crystal; space group; case; theory; remark; result
bare RuO2(110); -; ordered monolayer of the amine C12H27N (R-NH2 → RNH2*, R = dodecyl), 2.55 molecules per nm², 1 per cell; rev-vdW-DF2; "r2SCAN+rVV10's magnetism here may be an artefact; without spin, though the layer may be magnetic"; "n(gauche) for the tail bonds 0 per cell; average number of bonds to the surface 1 per molecule; molecule–substrate bond length d(N–Ru) 2.14 angstrom"
CH3CH2OH adsorbed on Rh(111) precovered with 1.9 acac per nm²; -; 1.57 nm² cell, acac: acetylacetonate; rev-vdW-DF2; "this method missed its lab check on clean surfaces; the clean surface's cell may differ in width"; ΔΔE_ads vs. clean surface (positive = weaker binding) -0.16 eV
aqueous cleavage of the Si-C bond of Si(OH)2F-CH2SiH3 (a cluster model of SiC or SiCO) by water (helped by ethylenediamine); -; 3 further explicit waters, etchant at 1 mol/L, an alternative to the lowest path found, associative path; PBE0-D3(BJ)/SMD//B3LYP-D4; this method missed its lab check; free energy of activation ΔG_act (25 °C, max. rise from reactants or any prior minimum) 119.0 kJ mol⁻¹
Ir(hfac)(CO)2 adsorbed on Ir(211) precovered with 5.5 CH3 per nm²; -; 1.82 nm² cell, hfac: hexafluoroacetylacetonate; rev-vdW-DF2; -; "d_Ir–O of the adsorbed species 2.19 angstrom; longest intra-adsorbate C-F bond length 1.36 angstrom"
interstitial O near the SiO₂/Si(110) interface; -; 0.5 Å into the Si from interface 2, bonded to 2 Si at charge 0, Fermi level at the VBM of Si, against O2 molecules; DFT (r2SCAN); "one site in one model; not checked against measurements"; formation energy of the defect with charge q = 0 -3.37 eV
LaCl₃(101̄0); -; reaction La* + 3 Cl* + 3 NH3(g) → La vacancy + La(NH2)3(g) + 3 HCl(g) at a top La atom (originally bonded to 8 Cl), 1.96 nm² cell; r²SCAN+rVV10; this method missed its lab check on which materials etch; overall ΔE per removed atom 9.56 eV
(101) surface of α-cristobalite SiO₂ with a single-silanol density of 4.9 nm⁻²; -; "Co atom (in CHCoO2; bonded to 2 O and C, and to 2 O of the surface) of the adsorbed product of the step O-Co(C5H5)* + HCOOH → O-Co(O2CH)* + CpH (earlier: CoCp2 binds at O-H and loses Cp as CpH), coverage 0.61 per nm²"; r²SCAN on r²SCAN+rVV10 geometries; the product may have lower forms; "Co Bader charge (ground state) 1.31 e; Co atomic spin moment (ground state) 2.66 μ_B"
layered Ruddlesden-Popper perovskite Ca₅Sn₄O₁₃; -; stress-free, space group Cmc21, the ideal Ruddlesden-Popper cell's axes a ≤ b; DFT (PBEsol); the same calculation in PBEsol on the r2SCAN+rVV10 structure missed its lab check; "a-axis high-frequency permittivity ε_∞ 4.27; electronic dielectric constant ε_∞ along b 4.27; high-frequency relative permittivity parallel to the c axis 4.20"
uncovered (0001) face of ruthenium; -; "band of the twist of CH2 bonded to three Ru (mixed with the antisymmetric Ru-C stretch of CH2 bonded to three Ru; one mode per cell) at the reacting site after the step Me* → CH2* + H* (earlier: Me is adsorbed alone), 1.0 nm² cell"; rev-vdW-DF2; "such values missed their lab check in r2SCAN+rVV10; the product may have lower forms"; vibrational frequency in the harmonic approximation 421 cm⁻¹
solid Pd(C9H5F5NO)2 (C9H5F5NO has SMILES [O-]C(=Cc1ccccn1)C(F)(F)C(F)(F)F); -; molecular crystal, space group P21/c, 2 formula units per primitive cell; PBE0-D4//rev-vdW-DF2; "the same calculation in rev-vdW-DF2 missed its lab check on differences between like compounds; melting and decomposition are ignored; this method overstates metal-organics' vapor pressures, on average over tenfold"; "decadic logarithm of the saturation pressure p_sat in Pa at 25 °C -6.3; decadic logarithm of the saturation pressure p_sat in Pa at 150 °C 1.1; decadic logarithm of the saturation pressure p_sat in Pa at 200 °C 3.0; decadic logarithm of the saturation pressure p_sat in Pa at 250 °C 4.4; sublimation temperature at 1 Torr vapor pressure 449 K"
clean (2×2) adatom-reconstructed Si(111) surface, with rest atoms, after uptake of 3.9 F atoms/nm²; -; 1.53 nm² cell; HSE06//r²SCAN+rVV10; r2SCAN+rVV10 missed its lab check on level shifts; ΔE_vac vs. the unmodified surface (referenced to the potential deep in the slab) 0.79 eV
fluorinated (001)-oriented m-HfO₂ slab with 7.6 bridge-bonded F atoms per nm²; -; "surface O atom (bonded to 2 Hf, and to Hf of the adsorbate; 0.2 Å below the adsorbate-free surface's top heavy atom) beside intact adsorbed Hf(NMe2)4, coverage 0.95 per nm²"; r²SCAN on r²SCAN+rVV10 geometries; "one of several forms of this termination; the surface is metastable, as it has a lower form"; "O Bader charge (ground state) -1.29 e; net Bader charge of the core-ionized oxygen atom, core-hole charge included -0.78 e"
a-InGaZnO (In:Ga:Zn = 1:3:2); -; "In atom (bonded to 6 O; to 5 O without the defect; 2.49 Å from the defect) at interstitial H (charge +1; as a hydroxyl; nearest metals Ga at 2.4 Å, In at 2.5 Å, In at 2.5 Å, Zn at 2.7 Å and Ga at 2.9 Å)"; DFT (r2SCAN); "such values missed their lab check, which had only other elements; a learned potential made the glass"; "¹¹⁵In NMR quadrupolar coupling parameter C_Q -193 MHz; asymmetry η_Q of the quadrupole coupling tensor 0.70"
hydroxylated hexagonal La2O3(0001), with 10.0 OH per nm²; -; "surface O atom (bonded to 5 La; 3.3 Å below the adsorbate-free surface's top heavy atom) beside the adsorbed product of the step O-AlCl2* + H2O → O-AlCl(OH)* + HCl (earlier: AlCl3 monomer binds at O-H and loses Cl as HCl), coverage 0.83 per nm²"; r²SCAN on r²SCAN+rVV10 geometries; "one of several forms of this termination; the surface is metastable, as it has a lower form; the product may have lower forms"; O Bader charge (ground state) -1.40 e
3C-SiC; F-43m; Al on Si's site next to B on Si's site, in its lowest form at each charge; DFT (r2SCAN); "the pair may not be bound; not checked against measurements"; "P_min (q = -2, E_F at VBM), lowest principal value of the elastic dipole tensor P_ij (P > 0 for expansion) -3.6 eV; median eigenvalue of P_ij for q = -2 and E_F = E_v (positive = lattice expansion) -3.0 eV; maximum eigenvalue of the elastic dipole tensor P_ij for q = -2 and E_F = E_VBM (positive = expansive) -2.4 eV"
HCN* on Si-terminated tetragonal WSi₂(112) precovered with 14.5 Si*/nm²; -; 1.24 nm² cell; rev-vdW-DF2; "this method missed its lab check on clean surfaces; an adsorbed state may be short-lived; the surface itself rearranges; the search may have missed a lower arrangement of the layer"; ΔΔE_ads vs. clean surface (positive = weaker binding) -0.09 eV
elementary step Ta(CH₃)* → Ta(CH₂)* + H* on the N-terminated (101̄1) surface of ε-phase TaN; -; -; harmonic transition-state theory on RPBE//rev-vdW-DF2; -; "decadic logarithm of the forward rate coefficient in s⁻¹ at 200 °C 4.8; decadic logarithm of the forward rate coefficient in s⁻¹ at 300 °C 5.9; decadic logarithm of the forward rate coefficient in s⁻¹ at 400 °C 6.7; log₁₀(k_−1/s⁻¹), reverse step, per site with θ = 1 for each reacting adsorbate, T = 300 °C 4.7"
AlN; -; Ga on the Al site neighboring the Al vacancy, charge -2, spin 1/2, about Cs symmetry, nucleus: Al with 4 N at 1.80 to 1.93 Å, 3.8 Å from the atom with the most spin, mean of 2 alike; DD-PBE0 on HSE06 geometries; the isotropic part lacks core polarization; "²⁷Al isotropic hyperfine coupling constant -1.52 MHz; ²⁷Al anisotropic hyperfine constant b (A∥ = a + 2b) 0.32 MHz"
GaSb; -; interstitial Cl diffusion, path: the lowest for long-range travel, charge -1; hybrid DFT (HSE06); "a rival form or path lies close; not checked against measurements"; "ΔP_min, lowest principal value of the transition-state elastic dipole tensor less the orientational average of the ground-state one (P > 0 for expansion) -9.7 eV; intermediate principal value of the saddle-point elastic dipole tensor relative to the orientation-averaged ground state (positive = expansive) 5.0 eV; largest eigenvalue of ΔP_ij = P_ij(saddle) − ⟨P_ij(ground state)⟩ averaged over orientations (positive for lattice expansion) 5.0 eV"
rupture of the B–O bond of BF₂-OSi(OH)₃ (a molecular model of borosilicate glass) by the H₂PO₄⁻ anion in water; -; 3 further explicit waters, etchant at 1 mol/L, associative path; ωB97M-V/SMD//B3LYP-D4; "this method missed its lab check; rough, as its top isn't a saddle"; "contribution of the gas-phase electronic energy to Δ‡G at T = 25 °C 9.4 kJ mol⁻¹; continuum solvation contribution to the Gibbs energy of activation at 25 °C 70.2 kJ mol⁻¹; ZPE contribution to ΔG‡ at 25 °C -4.0 kJ mol⁻¹; thermal enthalpy correction to ΔG‡ (excluding ZPE) at 25 °C 1.9 kJ mol⁻¹; entropy term (-TΔS) of the free energy barrier at 25 °C -5.2 kJ mol⁻¹"
homogeneous gas reaction in which IrH(PF₃)₃ oxidatively adds HCl to afford IrH₂Cl(PF₃)₃; -; -; r²SCAN-D4//ωB97X-D3(BJ); the same calculation in ωB97M-V missed its lab check on activation energies; activation enthalpy ΔH‡ at 298 K for the singlet pathway from isolated reactants -15.3 kJ mol⁻¹
pristine monoclinic WO₃(001) slab after swapping 3.7 O atoms per nm² for 2 Cl atoms each; -; 1.08 nm² cell; RPBE//r²SCAN+rVV10; -; ΔE_vac vs. the unmodified surface (referenced to the potential deep in the slab) 0.41 eV
gaseous SeMe(NiPr2); -; name: (diisopropylamido)(methyl)selenium; G0W0@ωB97X-D3(BJ)//ωB97X-D3(BJ); -; "E_B of occupied level 1 (numbered from the HOMO, degenerate levels grouped) 8.1 eV; E_B of occupied level 2 (numbered from the HOMO, degenerate levels grouped) 8.2 eV; E_B of occupied level 3 (numbered from the HOMO, degenerate levels grouped) 11.2 eV; E_B of occupied level 4 (numbered from the HOMO, degenerate levels grouped) 11.6 eV; E_B of occupied level 5 (numbered from the HOMO, degenerate levels grouped) 11.9 eV; E_B of occupied level 6 (numbered from the HOMO, degenerate levels grouped) 12.0 eV"
antipolar Pbca-Hf₀.₅Zr₀.₅O₂ with 6.25% of the host cations replaced by strontium and 12.5% by niobium; -; stress-free, one quasi-random Hf13Zr13Nb4Sr2O64 cell; r²SCAN+rVV10; not checked against measurements; energy referenced to the polar Pca21 structure -16.5 meV per formula unit
Sb_4 cluster on uncovered β-Si₃N₄(0001); -; lowest form found, unreacted with the surface; DFT (PBEsol); "the same calculation in r2SCAN+rVV10 missed its lab check; the surface is metastable, as it has a lower form"; "energy gain per atom on clustering of isolated adatoms (positive if clustering is favourable) 0.89 eV; cohesive energy per atom of the adsorbed cluster, including its bonding to the surface, vs. free atoms (positive = bound) 4.20 eV; binding energy relative to separate adsorbed clusters of 2 and 2 atoms (positive if bound) 0.80 eV"
gas-phase ion-pair formation e⁻ + Pd(MeCp)(allyl) → Pd(allyl)⁺ + MeCp⁻ + e⁻; -; -; ωB97M-V//ωB97X-D3(BJ); not checked against measurements; thermochemical reaction threshold ΔE(0 K) 7.71 eV
gaseous ReH2; -; name: rhenium dihydride; binary-encounter-Bethe (BEB) theory on G0W0 levels//ωB97X-D3(BJ); "not checked against measurements; a ground state's spin is unsure"; "electron-impact ionisation rate coefficient for Maxwellian electrons at kT = 2 eV 3.8e-16 m³/s; electron-impact ionisation rate coefficient for Maxwellian electrons at kT = 3 eV 2.7e-15 m³/s; electron-impact ionisation rate coefficient for Maxwellian electrons at kT = 5 eV 1.5e-14 m³/s; electron-impact ionisation rate coefficient for Maxwellian electrons at kT = 10 eV 6.5e-14 m³/s"
a-InGaZnO (In:Ga:Zn = 4:2:3); -; "Ga atom (neighbours O at 1.82 and 1.97 Å; H at 1.68 Å; nearest metal Zn at 2.76 Å; 1.68 Å from the defect) with the most spin in its sphere at an O vacancy holding one H (charge 0; as H on metal; the missing O was bonded to 1 In, 1 Ga and 1 Zn; nearest metals Ga at 2.1 Å, Zn at 2.2 Å, In at 2.5 Å, Zn at 3.0 Å and Zn at 3.5 Å)"; DFT (r2SCAN); "a learned potential made the glass; it may ionize in a larger cell; this form is never the stable one in HSE06"; "spin-up minus spin-down s-electron count in the atomic PAW sphere 0.139 electrons; p-orbital spin population in the atom's PAW sphere 0.120 electrons; on-site d spin population (PAW sphere) -0.001 electrons"
gaseous Pd(OH)(Me-amd)⁺; -; cation of: (N,N'-dimethylacetamidinato)(hydroxo)palladium; ωB97M-V//ωB97X-D3(BJ); -; GS spin multiplicity 2
SiO₂/4H-SiC structure (polar faces) after nitridation; -; "Si atom (bonded to 1 H at 1.47 Å, 2 O at 1.63 to 1.64 Å and 1 N at 1.72 Å; bonded to the added H; 1.8 Å into the amorphous SiO2 from the interface at the Si face (0001) of 4H-SiC) at an O vacancy with added H (charge -1; 1.6 Å into the amorphous SiO2 from the interface at the Si face (0001) of 4H-SiC) in a stack"; hybrid DFT (HSE06); "one small model of the interface; a lower structure may be missing"; Si IAO charge (ground state) 1.46 e
amorphous In-Zn oxide (In:Zn = 1:1); -; "O atom (bonded to 2 In and 2 Zn; 3.52 Å from the defect) at an O vacancy holding two H (charge 0; as two H on metals; the missing O was bonded to 3 In and 1 Zn; nearest metals Zn at 1.9 Å, In at 2.1 Å, In at 2.2 Å, In at 2.8 Å and In at 3.0 Å)"; HSE06 on r²SCAN geometries; "such values missed their lab check; a learned potential made the glass"; C_Q(¹⁷O) 2.81 MHz
O_i near the Al₂O₃/GaN(0001) interface; -; 2.2 Å into the GaN from interface 1, the Ga face, (0001), of GaN against Al2O3, bonded to 4 Ga at charge +2, bonded to 3 Ga at charge -2; hybrid DFT (HSE06); "one site in one model; the defect moves or rebonds away from this site; its depth differs with its charge"; "spin-only total magnetic moment of the supercell, charge state +1 1 μ_B; length of the shortest bond formed by the O atom, with Ga, charge state +1 2.012 angstrom; intrinsic atomic orbital charge, O atom, q = +1 -0.69 e; largest atomic Hirshfeld spin population, on N, charge state +1 0.72 μ_B"